With PBEsol+DMFT, we obtain for YSc2Pd3 (P4/mmm) a largest lasting moment of a d shell in the paramagnet of 0.024 μB, a largest instantaneous moment of a d shell of 0.745 μB and a mass enhancement of the quasiparticles of 1.006.
With r2SCAN-L, we obtain for Ti₄Mn₃Rh (P4/mmm) a density of states within about 0.4 eV of the Fermi level of 0.913 states/eV per atom.
With HSE06, we obtain for Sc2HfIn (P4/mmm) a volume of 23.0 Å³/atom.
With LDA, we obtain for Ag4Au2InSn (P3m1) (1 + 1 superlattice) a density of states within about 0.4 eV of the Fermi level of 0.273 states/eV per atom, an elastic constant C11 of 153.6 GPa, an elastic constant C12 of 112.8 GPa, an elastic constant C13 of 83.94 GPa, an elastic constant C33 of 178.6 GPa and an elastic constant C44 of -1.23 GPa.